We ran r²SCAN+rVV10 on the band of the antisymmetric C-H stretch of CH3 bonded to N (the higher in wavenumber of 2 such; 2 modes per cell) at the reacting site before the step O-H* + (O)2Hf(C5H5)(NMe2)* → (O)3Hf(C5H5)* + HNMe2 (earlier: HfCp(NMe2)3 binds at O-H and loses NMe2 as HNMe2, then the grafted group loses NMe2 as HNMe2 to another O-H) on amorphous SiO2 with 4.1 OH per nm² (1.5 nm² cell) (remark: such values missed their lab check in r2SCAN+rVV10; one small patch, and a learned potential made the glass) and found that its harmonic wavenumber (intensity-weighted mean) is 3066 cm-1, its anharmonic wavenumber (Morse estimate) is 2935 cm-1 and its harmonic wavenumber with D in place of H is 2271 cm-1.